Computed values

Compound & Symmetry & Case & Functional & Remark & Result \\
\hline
C2/m Ga2O3(100) on I41/amd ScPO4(110) & - & - & r²SCAN+rVV10 & - & ideal work of separation 0.614 J/m²; shortest nearest-neighbor distance across the interface 2.04 angstrom; potential step due to the interface dipole -0.149 eV \\
Fm-3m Li2O(111) on P21 Te2O5(001) & - & - & r²SCAN+rVV10 with HSE06 band edges & - & ΔE$_{v}$ (Li$_{2}$O relative to Te$_{2}$O$_{5}$) 2.33 eV; ΔE$_{c}$ (Li$_{2}$O relative to Te$_{2}$O$_{5}$) 5.66 eV \\
Fm-3m PbF2(111) on Cmcm TlI(010), fit 2 & - & - & r²SCAN+rVV10 with HSE06 band edges & - & ΔE$_{v}$ (PbF$_{2}$ relative to TlI) -2.00 eV; ΔE$_{c}$ (PbF$_{2}$ relative to TlI) 1.18 eV \\
hexagonal YCu$_{5}$(10$\bar{1}$0) on orthorhombic AlGaN$_{2}$(010) [wurtzite (10-10)] & - & - & r²SCAN+rVV10 with HSE06 band edges & this method failed a lab check: a barrier's change between two metals on one substrate & Φ$_{Bn}$ 1.69 eV; Φ$_{Bp}$ 2.70 eV \\
P-3m1 MgCl2(0001) on C2/m As2Te3(001) & - & - & r²SCAN+rVV10 with HSE06 band edges & - & ΔE$_{v}$ (MgCl$_{2}$ relative to As$_{2}$Te$_{3}$) -4.11 eV; ΔE$_{c}$ (MgCl$_{2}$ relative to As$_{2}$Te$_{3}$) 2.22 eV \\
fcc Pt(100) on an orthorhombic SrZrO$_{3}$(101) substrate & - & - & r²SCAN+rVV10 & - & shortest nearest-neighbor distance across the interface 2.07 angstrom; potential step due to the interface dipole 1.80 eV \\
cubic RbCl(100)/cubic PbTe(100) junction & - & - & r²SCAN+rVV10 with HSE06 band edges & - & ΔE$_{v}$ (RbCl relative to PbTe) -3.07 eV; ΔE$_{c}$ (RbCl relative to PbTe) 2.84 eV \\
hexagonal Ru(10$\bar{1}$1) on rhombohedral Sr$_{3}$P$_{2}$O$_{8}$(0001), lattice match 2 & - & - & r²SCAN+rVV10 with HSE06 band edges & this method failed a lab check: a barrier's change between two metals on one substrate & Φ$_{Bn}$ 3.85 eV; Φ$_{Bp}$ 3.68 eV \\
Ni(111)/SrMoO$_{4}$(112) interface & - & - & r²SCAN+rVV10 & this method failed a lab check: a work of adhesion's change between two substrates & ideal work of separation 0.960 J/m²; work of adhesion (capped at twice the metal surface energy) 0.956 J/m²; equilibrium wetting angle θ$_{eq}$ 128 degrees \\
tetragonal LaCuOSe(100) on a delafossite CuCrO$_{2}$(1$\bar{1}$02) substrate & - & - & r²SCAN+rVV10 & - & ideal work of separation 0.894 J/m²; shortest nearest-neighbor distance across the interface 2.09 angstrom; potential step due to the interface dipole -0.580 eV \\
F-43m ZnS(110) on R-3 MgTiO3(01-12) & - & - & r²SCAN+rVV10 with HSE06 band edges & - & ΔE$_{v}$ (ZnS relative to MgTiO$_{3}$) 2.01 eV; ΔE$_{c}$ (ZnS relative to MgTiO$_{3}$) 0.147 eV \\
Zr5Te4 & I4/m & (110) surface & r²SCAN & - & work function Φ 3.57 eV \\
La$_{2}$O$_{5}$Zr & No. 62 & - & r²SCAN with HSE06's edges & - & n-SBH for contact with Al(001) (r2SCAN, VBM and CBM from HSE06) 0.95 eV; Schottky barrier height for holes φ$_{Bp}$ against aluminum (001), calculated with r2SCAN and HSE06 band-edge positions 4.26 eV \\
tetragonal MgF$_{2}$(100) on an orthorhombic CsS(011) substrate & - & - & r²SCAN+rVV10 & - & ideal work of separation 0.166 J/m²; shortest nearest-neighbor distance across the interface 3.04 angstrom; potential step due to the interface dipole 0.328 eV \\
cubic BaF$_{2}$(111) on an orthorhombic Ag$_{2}$O$_{3}$(010) substrate, lattice match 2 & - & - & r²SCAN+rVV10 & - & ideal work of separation 0.815 J/m²; shortest nearest-neighbor distance across the interface 2.00 angstrom; potential step due to the interface dipole -0.757 eV \\
F-43m SiC(110) on I4/mmm Ba2ZrO4(001) & - & - & r²SCAN+rVV10 with HSE06 band edges & - & ΔE$_{v}$ (SiC relative to Ba$_{2}$ZrO$_{4}$) 2.77 eV; ΔE$_{c}$ (SiC relative to Ba$_{2}$ZrO$_{4}$) 0.382 eV \\